{"compound": "CN adsorbed on Ru(0001) precovered with 9.8 O per nm²", "system": "1.02 nm² cell", "method": "rev-vdW-DF2", "remark": "this method missed its lab check on clean surfaces", "formation energy (gas-phase references: CH4, NH3, H2) [eV]": 2.80, "change in E_ads with respect to the pristine surface (positive = less strongly bound) [eV]": 1.11}
{"compound": "Pt(CH2CHCH) adsorbed on Pt(111)", "method": "rev-vdW-DF2", "remark": "this method missed its lab check", "formation energy E_f with respect to solid platinum and gaseous CH4 and H2 [eV]": 3.15}
{"compound": "atomic O on O-precovered Ir(111) (9.7 O/nm²)", "system": "lateral cell area: 1.03 nm²", "method": "optB88-vdW//rev-vdW-DF2", "remark": "the same calculation in rev-vdW-DF2 missed its lab check on clean surfaces; the search may have missed a lower arrangement of the layer", "formation energy w.r.t. H2O(g) + H2(g) [eV]": 1.60, "change in E_ads with respect to the pristine surface (positive = less strongly bound) [eV]": 1.20}
{"compound": "O interstitial in an amorphous In-Zn mixed oxide (In:Zn = 1:5 by moles of metal)", "system": "at a site where it rests at charge 0 as a peroxide ion, with O bonded to Zn at 1.99 Å, Zn at 2.01 Å, Zn at 2.30 Å, and O bonded to Zn at 1.96 Å, Zn at 2.05 Å, Fermi level at the conduction band minimum, against ½O2", "method": "r2SCAN meta-GGA", "remark": "a learned potential made the glass; not checked against measurements, and a related check on crystals missed; a single hole may be bound too weakly; one site in one model", "defect formation energy, q = -1 [eV]": 0.62}
{"compound": "Mo((CH3)3CN)2 adsorbed on Mo(110)", "method": "r2SCAN+rVV10//rev-vdW-DF2", "remark": "the same calculation in rev-vdW-DF2 missed its lab check; a ligand is bound by another atom than usual", "E_form using solid Mo and CH4, NH3 and H2 gases as references [eV]": 3.32}
{"compound": "Al(N(CH3)3) adsorbed on Al-terminated Al3Ti(110)", "method": "r2SCAN+rVV10//rev-vdW-DF2", "remark": "the same calculation in rev-vdW-DF2 missed its lab check", "E_form using solid Al and CH4, NH3 and H2 gases as references [eV]": 1.93}
{"compound": "iPr-amd adsorbed on Ni/Si-terminated NiSi(111)", "system": "iPr-amd: N,N'-diisopropylacetamidinate", "method": "rev-vdW-DF2", "remark": "this method missed its lab check", "formation energy (gas-phase references: CH4, NH3, H2) [eV]": 4.59}
{"compound": "Rh(CO) on AlCl-precovered Rh(111) (9.9 AlCl/nm²)", "system": "lateral cell area: 1.01 nm²", "method": "r2SCAN+rVV10//rev-vdW-DF2", "remark": "the same calculation in rev-vdW-DF2 missed its lab check on clean surfaces; the surface itself rearranges; the layer rearranges into a higher form than its reference, and a lower one may exist; the slab's lower magnetic state isn't used", "E_form using solid Rh and CH4, H2O and H2 gases as references [eV]": 2.55, "change in E_ads with respect to the pristine surface (positive = less strongly bound) [eV]": 0.34}
{"compound": "single Ru vacancy in amorphous Ru72B28", "system": "averaged over sites", "method": "PBEsol on r2SCAN geometries", "remark": "not checked against measurements; a learned potential made the glass; sites were chosen for an easy hop of the host's atom", "Ru vacancy formation energy, bulk ruthenium reference [eV]": 1.68}
{"compound": "H_O defect, a single H in place of O, in a-InGaZnO4", "system": "mean of 4 sites with 3 In + 1 Ga neighbors, EF = E_CBM, relative to ½O2 and ½H2", "method": "HSE06 hybrid DFT", "remark": "a learned potential made the glass; not checked against measurements; some of its traps are shallow in r2SCAN, and may ionise in a larger cell", "defect formation energy, q = -1 [eV]": 5.18}
{"compound": "Mo(N(CH3)2)3 adsorbed on Si-terminated tetragonal MoSi2(112) precovered with 15.7 Si per nm²", "system": "lateral cell area: 1.65 nm²", "method": "r2SCAN+rVV10//rev-vdW-DF2", "remark": "the same calculation in rev-vdW-DF2 missed its lab check on clean surfaces; the surface itself rearranges; an adsorbed state may be short-lived; the search may have missed a lower arrangement of the layer; the layer is metastable", "E_form using solid Mo and CH4, NH3 and H2 gases as references [eV]": 5.11, "change in E_ads with respect to the pristine surface (positive = less strongly bound) [eV]": 1.70}
{"compound": "ScCp adsorbed on Al/Sc-terminated Al3Sc(111) precovered with 13.8 Al per nm²", "system": "lateral cell area: 1.16 nm²", "method": "optB88-vdW//rev-vdW-DF2", "remark": "the same calculation in rev-vdW-DF2 missed its lab check on clean surfaces", "formation energy E_f with respect to solid scandium and gaseous CH4 and H2 [eV]": 3.76, "change in E_ads with respect to the pristine surface (positive = less strongly bound) [eV]": 0.24}
{"compound": "AlH(CH3O) adsorbed on Al-terminated Al3Ta(110)", "method": "r2SCAN+rVV10//rev-vdW-DF2", "remark": "the same calculation in rev-vdW-DF2 missed its lab check", "E_form using solid Al and CH4, H2O and H2 gases as references [eV]": -0.62}
{"compound": "Cl interstitial in an amorphous In-Ga mixed oxide (In:Ga = 3:1 by moles of metal)", "system": "averaged across sites, EF at the CBM, relative to half the Cl2 energy", "method": "HSE06 hybrid DFT", "remark": "a learned potential made the glass; not checked against measurements", "defect formation energy, q = -1 [eV]": 0.11}
{"compound": "Si-terminated PtSi(011) slab (axes b < a < c) carrying adsorbed SiHCl", "method": "optB88-vdW//rev-vdW-DF2", "remark": "the same calculation in rev-vdW-DF2 missed its lab check", "formation energy (gas-phase references: SiH4, HCl, H2) [eV]": -1.42}
{"compound": "atomic Cu adsorbed on Al-terminated θ-CuAl2(001) precovered with 15.7 Al per nm²", "system": "lateral cell area: 1.46 nm²", "method": "RPBE//rev-vdW-DF2", "remark": "the same calculation in rev-vdW-DF2 missed its lab check on clean surfaces; the surface itself rearranges; an adsorbed state may be short-lived", "ΔEf (reference: Cu(s)) [eV]": -0.30, "change in E_ads with respect to the pristine surface (positive = less strongly bound) [eV]": -0.63}